DFT results

- Re diffusion along the coincidence interface of Ru(0001) with Ti-terminated TiN(111), matched at 16:13 surface cells, rotated by 13.9°, TiN strained by 0.3% and 0.3%: RPBE (remark: the same calculation in r2SCAN missed its lab check; an idealized interface) ΔE for moving the solute from its most stable bulk Ru site to the segregation site (negative = downhill) -0.05 eV
- Ti diffusion along the coincidence interface of Ru(0001) with two sheets of graphene, lattice-matched at 13:16 surface cells with a 13.9° twist, mismatch strain of -1% and -1% taken up by graphene: rev-vdW-DF2 (remark: the same calculation in r2SCAN missed its lab check; an idealized interface) ΔE for moving the solute from its most stable bulk Ru site to the segregation site (negative = downhill) -0.93 eV
- diffusion of Zn along the (10-13)[1-210] symmetric tilt GB in hcp Ru: PBEsol (remark: the same calculation in r2SCAN missed its lab check) ΔE for moving the solute from its most stable bulk Ru site to the segregation site (negative = downhill) -0.67 eV